crystal & space group & case & theory & result \\
\hline
BaZn11 & I41/amd & interstitial H & r²SCAN & binding energy of one added H atom -0.53 eV; volume that one added H atom takes up 2.2 Å³; change of the cell's net moment with one H atom added 0.00 μB \\
strontium copper arsenide (SrCu₄As₂) & #166 & - & r²SCAN & density 6.96 g/cm³; energy above competing phases 25 meV/atom; cohesive energy 3.71 eV/atom; states at Fermi level 0.21 per eV per atom \\